DFT results

Formula & Symmetry & Case & Theory & Remark & Result \\
\hline
NaTaN2 & I-42d & (110) surface, 7.5 Å film & HSE & - & computed band gap 1.92 eV \\
SnF$_3$ & Fm$\bar{3}$m, cubic & - & SevenNet-0 (machine-learned potential) & - & volume 21.3 Å³/atom \\
PtPd$_2$Ni$_9$ & P4/mmm, tetragonal & Zn replacing Pt, sublattice concentration 1/4 & GGA-PBEsol & - & substitution energy -0.26 eV \\
Ba2SrPd9 & C2/m & neutral Pd interstitial, 36-atom cell & vdW-DF3-opt1 & doubtful: the average over energy may be far from the value at the Fermi level itself, and can even change the other way & density of states within about 0.4 eV of the Fermi level 0.704 states/eV per atom \\
HfW$_2$TiO$_8$ & Immm, orthorhombic & - & PBEsol+DMFT & - & computed band gap 0.00 eV \\
Ba$_4$MgZnBi$_4$ & I222, orthorhombic & - & PET-OMat-S (machine-learned potential) & - & volume 39.7 Å³/atom \\
H6NC2OCl & P21/m & - & r²SCAN+D3(BJ) & - & lattice constant a 5.821 Å; lattice constant b 6.135 Å; lattice constant c 6.220 Å \\
ordered Hg$_{0.5}$Zn$_{0.5}$O (110) & I$\bar{4}$2d, tetragonal & 8.8 Å thick film & HSE & - & electron affinity 4.37 eV \\
ScAgTe$_2$ & R3m, rhombohedral & neutral Te vacancy (6-fold site), pure-element reservoirs, 28-atom supercell & HSE & doubtful: it includes the strain energy of another functional's geometry & defect formation energy 2.36 eV \\
Sn$_2$GeSiO$_8$ & Imm2, orthorhombic & Pb replacing Sn (site 2 of 2), sublattice concentration 1/8 & HSE & - & computed widest gap near the Fermi level 3.477 eV; computed gap between filled and empty levels 3.477 eV \\
Ru$_2$B$_3$C & Fmm2, orthorhombic & - & DFT-LDA & - & energy of formation 0.04 eV/atom \\
Ti$_2$C (dititanium carbide) & Fd$\bar{3}$m, cubic & B replacing C, 25% B substitution & GGA-PBEsol & - & density of states within about 0.4 eV of the Fermi level 0.612 states/eV per atom \\
V$_2$MoAu (001) & P4/nmm, tetragonal & 12.3 Å thick film & HSE & - & work function 4.91 eV \\
Li$_4$BaAs$_2$ & R$\bar{3}$m, rhombohedral & - & HISS & - & mean electron mass 0.41 m_e \\
TaSe$_2$ (tantalum diselenide) & P$\bar{6}$m2, hexagonal & Y replacing Ta (site 3 of 3), 6.25% Y substitution & r²SCAN+D3(BJ) & doubtful: the cells may differ in a second way, such as a distortion that only some of them made, so their differences needn't come from the stated change & density of states within about 0.4 eV of the Fermi level 0.522 states/eV per atom \\
HfNb$_3$Mo$_2$N$_6$ & P3m1, trigonal & Cr replacing Mo (site 2 of 2), sublattice concentration 1/8 & GGA-PBEsol & - & lattice constant a 2.961 Å; lattice constant c 16.39 Å; mean distance from the doped site to its 6 nearest neighbours 2.208 Å; change in volume per atom -0.181 % \\